- gas-phase reaction of Ru(CO)4 with SiH2Cl2 giving the oxidative-addition product Ru(SiH2Cl)Cl(CO)4: transition-state theory with Eckart tunneling on r²SCAN-D4//ωB97X-D3(BJ) (remark: the same calculation in ωB97M-V missed its lab check on rates; overstated, as the saddle lies below the reactants; may be far slower at low pressure) log₁₀[k∞(100 °C)/(cm³ molec⁻¹ s⁻¹)] -15.7, log₁₀[k∞(200 °C)/(cm³ molec⁻¹ s⁻¹)] -15.6, log₁₀[k∞(300 °C)/(cm³ molec⁻¹ s⁻¹)] -15.5, log₁₀[k∞(400 °C)/(cm³ molec⁻¹ s⁻¹)] -15.5
- F at the Cu(111)/TiN(111) coincidence interface with N-terminated TiN, interfacial solute density of one atom per 0.66 nm², 4:3 surface cells in coincidence at 30°, TiN side strained by -2.4% and -2.4%: PBEsol (remark: not checked against measurements; an idealized interface, with no sites tried inside the TiN) energy change on moving the solute from a substitutional site in bulk Cu to the most stable segregation site -0.73 eV
- the gas-phase reaction SiH3(CH2tBu) → SiH3 + CH2tBu: r²SCAN-D4//PBE0-D3(BJ) bond strength as the dissociation enthalpy at T = 298 K 323.8 kJ/mol
- SiH4 on NH-terminated TiN(111), with 1 ML NH in the next-layer N sites, adsorbed as the whole molecule, 1.08 per square nanometre: r²SCAN+rVV10 (remark: an idealized termination) net charge of the adsorbed species by Bader partitioning 0.00 e, ΔWF on adsorption 0.05 eV
- fluorinated (010)-oriented beta-phase Ga2O3, fluorine areal density 11.6×10¹⁴ cm⁻², reaction Ga(N2H4)2* + 3 F* → Ga vacancy + GaF3(N2H4)2(g) at a top Ga atom (originally bonded to 3 F and 2 O), 1.37 nm^2 surface supercell: HSE06-D3(BJ)//r²SCAN+rVV10 (remark: not checked against measurements; a state may be metastable; the surface is metastable, as it has a lower form) desorption energy (E_des) of the etch product 5.09 eV
- wurtzite-type GaN, (0001) film, +1% biaxial strain, single-domain: r²SCAN (remark: not checked against measurements) e33 0.84 C/m2, e31 -0.31 C/m2, e15 -0.23 C/m2, piezoelectric modulus e31,f of a laterally clamped film -0.51 C/m2
- amorphous indium gallium zinc oxide with an atomic ratio of In:Ga:Zn = 1:1:2, O atom (bonded to 1 Ga and 2 Zn; 3.13 Å from the defect) at interstitial H (charge -1; as a hydroxyl; nearest metals Zn at 2.6 Å, Zn at 2.6 Å, Ga at 2.6 Å, Ga at 2.6 Å and In at 2.9 Å): LAK on r²SCAN geometries (remark: such values missed their lab check; a learned potential made the glass; metals trap two of the electrons, and in HSE06 such forms are almost never as stable as charge +1; includes a lasting rearrangement of the glass) ¹⁷O quadrupolar coupling constant C_Q 4.58 MHz
- (La, Ga) co-substituted perovskite SrTiO3 (2 La on Sr sites and 2 Ga on Ti sites per 8 formula units), single SQS, zero stress, space group Cm, pseudocubic a ≤ b ≤ c: PBEsol (remark: not checked against measurements; functionals disagree on whether it's polar; the cell is polar, so this may be a frozen ferroelectric's response; omits the quantum motion that keeps real SrTiO3 non-polar; includes local shifts around the defects) P_ionic from formal oxidation states 4.1 μC cm⁻²
- hexagonal SiC (carborundum) [#186], (0001) double Shockley stacking fault (6,2), 4H polytype, Zhdanov symbol read towards the Si-terminated face, out-of-plane strain of −3% (compressive), enthalpy at that constant stress, fault-fault separation of 49 Å: r²SCAN (remark: not checked against measurements) calculated BGN 0.735 eV, valence band edge shift with respect to the perfect crystal 0.020 eV, ΔEc relative to the perfect crystal (positive = higher in energy) -0.715 eV
- an O vacancy near the interface of monoclinic HfO2(001) on amorphous SiO2, 1.7 Å into the monoclinic HfO2 from interface 2, at a site bonded to 3 Hf: HISS (remark: one site in one model; not converged with the cell's size; the same calculation in HSE06 missed its lab check) effective U for charge state +1 0.02 eV
- amorphous In-Ga oxide (In:Ga = 1:5), O atom (bonded to 2 In and 2 Ga; to 1 In and 2 Ga without the defect; 2.42 Å from the defect) at interstitial H (charge -1; as H on metal; nearest metals Ga at 1.7 Å, Ga at 1.8 Å, Ga at 2.3 Å, Ga at 2.8 Å and In at 3.3 Å): r²SCAN (remark: such values missed their lab check; a learned potential made the glass; usually not the lowest form at this charge) ¹⁷O quadrupolar coupling constant C_Q 3.07 MHz, asymmetry ηQ of the quadrupole coupling tensor 0.82
- F-covered Mo(100) at a coverage of 7.6 F atoms/nm², starting from the clean surface, removal of one surface atom as MoF6(g), 0.79 nm^2 surface supercell: RPBE//r²SCAN+rVV10 (remark: not checked against measurements; an upper bound; r2SCAN+rVV10's magnetism here may be an artefact) minimum removal energy over the sites sampled, any ligands coming from the surface 7.11 eV